Calculated properties

## intermediate in the aqueous cleavage of the B-O bond of B(OH)2-OSi(OH)3 (a cluster model of borosilicate glass) by HF2⁻, 2 further explicit waters, etchant at 1 mol/L, associative path; at this point: adduct
ωB97M-V/SMD//B3LYP-D4 results
WBI(B–O_leaving): 0.80
IAO net charge q(B) of the central atom: 0.95 e
IAO charge on the leaving O: -0.92 e
Wiberg bond index of the newly formed B–F bond: 0.69

## second transition state in the aqueous cleavage of the B-O bond of B(OH)F-OSi(OH)3 (a cluster model of borosilicate glass) by H3PO4 with H3O⁺, 3 further explicit waters, etchant at 1 mol/L, its parts already together, associative path; at this point: B-O breaks and H transfer
ωB97M-V/SMD//B3LYP-D4 results
WBI(B–O_leaving): 0.17
IAO net charge q(B) of the central atom: 1.03 e
IAO charge on the leaving O: -0.87 e

## first intermediate in the aqueous cleavage of the B-O bond of BF2-OSi(OH)3 (a cluster model of borosilicate glass) by HO2⁻ (keeping its O-O bond), 3 further explicit waters, etchant at 1 mol/L, associative path; at this point: adduct
ωB97M-V/SMD//B3LYP-D4 results
WBI(B–O_leaving): 0.81
IAO net charge q(B) of the central atom: 1.00 e
IAO charge on the leaving O: -0.93 e

## the first transition state in the aqueous cleavage of the B-O bond of B(OH)2-OSi(OH)3 (a cluster model of borosilicate glass) by HF, no further explicit waters, etchant at 1 mol/L, associative path; at this point: B-F forms and H transfer
ωB97M-V/SMD//B3LYP-D4 results
WBI(B–O_leaving): 0.78
IAO net charge q(B) of the central atom: 0.95 e
IAO charge on the leaving O: -0.91 e
bond order (Wiberg) of the nascent B–F bond: 0.43